First-principles data

AuAs (Cmcm, no. 63), lattice parameters set to AuSb values by r2SCAN → minimum optical phonon frequency ω_min at the Γ point (imaginary modes negative) -50.23 1/cm
InSc2Li (Cmcm, no. 63) by HSE06 → minimum optical phonon frequency ω_min at the Γ point (imaginary modes negative) 48.88 1/cm
ZnCd6Se7 (R3m, no. 160) by r2SCAN → minimum optical phonon frequency ω_min at the Γ point (imaginary modes negative) 19.08 1/cm
scandium oxyorthosilicate (I41/amd, no. 141) by PET-MAD-S 1.6 (machine-learned potential) → minimum optical phonon frequency ω_min at the Γ point (imaginary modes negative) 116.9 1/cm, average κL at 300 K 9.558 W/m·K, κ_lat ⊥ c at 300 K 11.47 W/m·K, κph ∥ c at 300 K 5.726 W/m·K, mean phonon thermal conductivity κph at 300 K, excluding phonon-isotope scattering 9.568 W/m·K; vs lab value: Sc2SiO5 (monoclinic C2/c): thermal conductivity 7.5 W/(m K) (single crystal, 303 K, undoped)
wurtzite zinc(II) oxide, (10-10) biaxial strain, ε = +2.4% by rigid-ion Morse (force field) → minimum optical phonon frequency ω_min at the Γ point (imaginary modes negative) 102.5 1/cm
HgCu4 (I4/m), -1% uniaxial strain along [110] by PET-OMat-S (machine-learned potential) → minimum optical phonon frequency ω_min at the Γ point (imaginary modes negative) 94.36 1/cm
MoTa8W3 (Immm, no. 71), pressurized to 4 GPa by EAM (force field) → minimum optical phonon frequency ω_min at the Γ point (imaginary modes negative) 72.33 1/cm
delafossite CuYO2 (R-3m, no. 166), (0001) biaxial strain, ε = +1.6% by PBEsol → minimum optical phonon frequency ω_min at the Γ point (imaginary modes negative) 122.8 1/cm, κ_lat ⊥ c at 300 K 14.93 W/m·K
PbFeMn2 (P4/mmm, no. 123) by PBEsol → minimum optical phonon frequency ω_min at the Γ point (imaginary modes negative) 116.8 1/cm
CdAg2GeS4 (I-42m, no. 121), +2% [100] uniaxial strain by PBEsol → minimum optical phonon frequency ω_min at the Γ point (imaginary modes negative) 34.91 1/cm
Zn2Sr3Ca (P4mm, no. 99) by PBEsol → minimum optical phonon frequency ω_min at the Γ point (imaginary modes negative) 38.86 1/cm, e-ph resistivity at 300 K (I ∥ ab) 22.72 micro-ohm cm, ρph(300 K) along c 23.72 micro-ohm cm, electron-phonon coupling constant λ 0.252, electronic mean free path at T = 300 K 9.507 nm
YTeH (P63/mmc, no. 194) by WC → minimum optical phonon frequency ω_min at the Γ point (imaginary modes negative) 95.67 1/cm
CoC2N2S2 (C2/m, no. 12), pressurized to 1.5 GPa by r²SCAN+rVV10 → minimum optical phonon frequency ω_min at the Γ point (imaginary modes negative) 152.2 1/cm
tantalum disilicide (Fddd, no. 70), shear strain of +4.5% between the [100] and [001] directions by r2SCAN → minimum optical phonon frequency ω_min at the Γ point (imaginary modes negative) 148.2 1/cm
Al2ScInSb4 (I-4, no. 82), lattice parameters set to InGaAl2Sb4 values by PET-OMat-S (machine-learned potential) → minimum optical phonon frequency ω_min at the Γ point (imaginary modes negative) 38.15 1/cm
Co2FeAl (Fm-3m), -0.75% uniaxial strain along [111] by SevenNet-0 (machine-learned potential) → minimum optical phonon frequency ω_min at the Γ point (imaginary modes negative) 177.6 1/cm
AlZnSc2 (P4/mmm, no. 123), (110) biaxial strain, ε = +1% by r2SCAN → minimum optical phonon frequency ω_min at the Γ point (imaginary modes negative) 148.7 1/cm
Ru2Mo2CN (Imm2, no. 44) by PET-OMAD-S (machine-learned potential) → minimum optical phonon frequency ω_min at the Γ point (imaginary modes negative) 94.95 1/cm
KCsTe (F-43m, no. 216) by PET-OMat-S+D3(BJ) (machine-learned potential) → minimum optical phonon frequency ω_min at the Γ point (imaginary modes negative) 79.23 1/cm
ZrIn2F6 (C2/m, no. 12), +2% strain along the [100] axis, no transverse cell relaxation by r2SCAN → minimum optical phonon frequency ω_min at the Γ point (imaginary modes negative) 32.98 1/cm, average high-frequency dielectric constant 3.110, long-wavelength refractive index n∞ averaged over polarisation directions 1.764
Zn2CdS2Se (C222, no. 21) by r2SCAN → minimum optical phonon frequency ω_min at the Γ point (imaginary modes negative) 27.72 1/cm, average high-frequency dielectric constant 7.311, long-wavelength refractive index n∞ averaged over polarisation directions 2.704
In3AlP4 (I-42m) by PET-OMat-S (machine-learned potential) → minimum optical phonon frequency ω_min at the Γ point (imaginary modes negative) 72.77 1/cm, average κL at 300 K 33.99 W/m·K, κ_lat ⊥ c at 300 K 35.60 W/m·K, κph ∥ c at 300 K 30.78 W/m·K, mean phonon thermal conductivity κph at 300 K, excluding phonon-isotope scattering 34.16 W/m·K
ZrScY (I4mm, no. 107) by SevenNet-l3i5 (machine-learned potential) → minimum optical phonon frequency ω_min at the Γ point (imaginary modes negative) 73.41 1/cm
Hg2LiBSe4 (I-4, no. 82), (001) biaxial strain, ε = +1.5% by r2SCAN → minimum optical phonon frequency ω_min at the Γ point (imaginary modes negative) 27.82 1/cm
W2YNaO8 (I-4, no. 82), lattice parameters set to NaBiW2O8 values by HSE06 → minimum optical phonon frequency ω_min at the Γ point (imaginary modes negative) 85.99 1/cm
Na4CuNCl2 (Immm) by PET-OMat-S (machine-learned potential) → minimum optical phonon frequency ω_min at the Γ point (imaginary modes negative) 69.40 1/cm
Ga2In5P5As2 (R3m, no. 160), +1.5% equibiaxial strain in (0001), other strain components zero by PET-MAD-S 1.6 (machine-learned potential) → minimum optical phonon frequency ω_min at the Γ point (imaginary modes negative) 30.49 1/cm
cubic boron arsenide (F-43m, no. 216), (110) biaxial strain, ε = -1% by PET-OMat-S (machine-learned potential) → minimum optical phonon frequency ω_min at the Γ point (imaginary modes negative) 693.1 1/cm, average κL at 300 K 1082 W/m·K, mean phonon thermal conductivity κph at 300 K, excluding phonon-isotope scattering 1226 W/m·K; vs lab value: unstrained BAs (zincblende, F-43m): thermal conductivity 11.4 W/(cm K)
LiMgLaPd2 (I-4m2) by vdW-DF-cx → minimum optical phonon frequency ω_min at the Γ point (imaginary modes negative) 90.53 1/cm
MgZn4SSe4 (R3m) by r2SCAN → minimum optical phonon frequency ω_min at the Γ point (imaginary modes negative) 35.37 1/cm
AuPd7 (Fm-3m, no. 225) by r2SCAN → minimum optical phonon frequency ω_min at the Γ point (imaginary modes negative) 86.27 1/cm
CuCNS (P63mc), -0.5% biaxial strain in the (10-10) plane by PBEsol → minimum optical phonon frequency ω_min at the Γ point (imaginary modes negative) 26.32 1/cm, average high-frequency dielectric constant 5.049, long-wavelength refractive index n∞ averaged over polarisation directions 2.247